Formula, Space group, Case, Theory, Remark, Result
Sb2Sc2YZr, "I4mm, No. 107", -, GGA-PBEsol, -, average DOS within approximately ±0.2 eV of the Fermi level 1.069 states/eV per atom; modulus of rigidity (Hill average) 46.02 GPa; modulus of elasticity (Hill average) 117.2 GPa; elastic tensor component C11 120.5 GPa; elastic tensor component C12 60.32 GPa; elastic tensor component C13 64.18 GPa
AsMgPt, "F-43m, No. 216", "(110) face, 8.6 Å thick layer", r²SCAN, -, average DOS within approximately ±0.2 eV of the Fermi level 0.356 states/eV per atom
HfZrCSb, P-3m1, "(11-20) surface, 8.5 Å film", HSE12s, -, average DOS within approximately ±0.2 eV of the Fermi level 0.321 states/eV per atom
RhSi2Y2, -, "(100)-oriented film, ~13 Å thick, indexed on the ordered crystal's axes", GGA-PBEsol, -, average DOS within approximately ±0.2 eV of the Fermi level 0.684 states/eV per atom
Ca3RhSr, "P-1, No. 2", "(001) face, 7.0 Å thick layer", r²SCAN+SOC, -, average DOS within approximately ±0.2 eV of the Fermi level 0.706 states/eV per atom
Mo5TiV6, "Cmmm, No. 65", "(010) face, 6.5 Å thick layer", r²SCAN+SOC, -, average DOS within approximately ±0.2 eV of the Fermi level 1.247 states/eV per atom
Nb4VMn5, P4/mmm, "(101) surface, 8.8 Å film", r²SCAN, -, average DOS within approximately ±0.2 eV of the Fermi level 0.700 states/eV per atom
Sr2NiCu, P63/mmc, "(10-10) surface, 3.6 Å film", HSEsol, -, average DOS within approximately ±0.2 eV of the Fermi level 0.505 states/eV per atom
TiV5, "C2/m, No. 12", "(110) face, 14.5 Å thick layer", GGA-PBEsol, -, average DOS within approximately ±0.2 eV of the Fermi level 1.495 states/eV per atom
CHf5N4, "I4/mmm, No. 139", "(001) face, 11.3 Å thick layer", LDA, -, average DOS within approximately ±0.2 eV of the Fermi level 0.314 states/eV per atom
C2MoU, "Pnma, No. 62", "(001) face, 16.5 Å thick layer", LDA (VWN), -, average DOS within approximately ±0.2 eV of the Fermi level 1.116 states/eV per atom
CaGa3Al, I4mm, "(100) surface, 6.5 Å film", r²SCAN+SOC, -, average DOS within approximately ±0.2 eV of the Fermi level 0.458 states/eV per atom
Hf3OZn, "Cmcm, No. 63", "(110) face, 9.6 Å thick layer", vdW-DF-C09, -, average DOS within approximately ±0.2 eV of the Fermi level 0.903 states/eV per atom
Zn4Al, R-3m, "(0001) surface, 10.9 Å film", HSE, -, average DOS within approximately ±0.2 eV of the Fermi level 0.237 states/eV per atom
AgCu2Pd3, "P-3m1, No. 164", -, LDA, -, average DOS within approximately ±0.2 eV of the Fermi level 0.480 states/eV per atom
CuPdV3, "I4mm, No. 107", -, optPBE-vdW, -, average DOS within approximately ±0.2 eV of the Fermi level 0.925 states/eV per atom
LaInO, P4/nmm, "(100) surface, 8.1 Å film", r²SCAN, doubtful, average DOS within approximately ±0.2 eV of the Fermi level 0.586 states/eV per atom
La3NiPt2Sn3, "P-62m, No. 189", "(10-10) face, 19.7 Å thick layer", HSEsol, -, average DOS within approximately ±0.2 eV of the Fermi level 0.332 states/eV per atom
Cu5Al, P-62m, "(10-10) surface, 11.5 Å film", r²SCAN+D4, -, average DOS within approximately ±0.2 eV of the Fermi level 0.358 states/eV per atom
Hf2TaTe6, "C2/m, No. 12", -, BEEF-vdW, -, average DOS within approximately ±0.2 eV of the Fermi level 0.449 states/eV per atom
NbS3SeW, "Pm, No. 6", -, rVV10, -, average DOS within approximately ±0.2 eV of the Fermi level 0.463 states/eV per atom; modulus of rigidity (Hill average) 31.74 GPa; modulus of elasticity (Hill average) 79.57 GPa; isotropic Poisson ratio (VRH) 0.253
Al4Rh5Zr, "P4/mmm, No. 123", "(101) face, 8.7 Å thick layer", LDA, -, average DOS within approximately ±0.2 eV of the Fermi level 0.443 states/eV per atom
COTi2, "I4_1/amd, No. 141", "(110) face, 9.0 Å thick layer", SCAN+rVV10, -, average DOS within approximately ±0.2 eV of the Fermi level 0.365 states/eV per atom
Co4Ir2Pt, "Imm2, No. 44", "(100) face, 6.5 Å thick layer", GGA-PBEsol, -, average DOS within approximately ±0.2 eV of the Fermi level 1.361 states/eV per atom; DOS spin polarization near E_F -24.19 %; maximum site-projected spin moment 1.901 Bohr magnetons
Cs2IrClBr5, I4mm, "(100) surface, 7.4 Å film", BEEF-vdW, -, average DOS within approximately ±0.2 eV of the Fermi level 0.848 states/eV per atom; DOS spin polarization near E_F -88.30 %; maximum site-projected spin moment 0.588 Bohr magnetons
HfPd5Sc4, "P4/mmm, No. 123", "(110) face, 9.2 Å thick layer", GGA-PBEsol, doubtful, average DOS within approximately ±0.2 eV of the Fermi level 0.749 states/eV per atom
IrV11, "Immm, No. 71", "(001) face, 6.2 Å thick layer", r²SCAN, -, average DOS within approximately ±0.2 eV of the Fermi level 1.358 states/eV per atom
Pd4Ni5, I4/mmm, "(110) surface, 11.0 Å film", SOGGA, -, average DOS within approximately ±0.2 eV of the Fermi level 1.556 states/eV per atom; DOS spin polarization near E_F -76.94 %; maximum site-projected spin moment 0.839 Bohr magnetons
AgC2S2O6F6, P-1, "sheet, 1 layer", HSE06+D3(BJ), -, average DOS within approximately ±0.2 eV of the Fermi level 0.090 states/eV per atom
Au4Cu5Ni, "P4/mmm, No. 123", "(110) face, 6.2 Å thick layer", optPBE-vdW, -, average DOS within approximately ±0.2 eV of the Fermi level 0.516 states/eV per atom
Sc5Pd4Al, P4/mmm, -, r²SCAN+SOC, -, average DOS within approximately ±0.2 eV of the Fermi level 0.580 states/eV per atom
SrPt2In2, C2/m, "(110) surface, 12.1 Å film", BLYP, -, average DOS within approximately ±0.2 eV of the Fermi level 0.496 states/eV per atom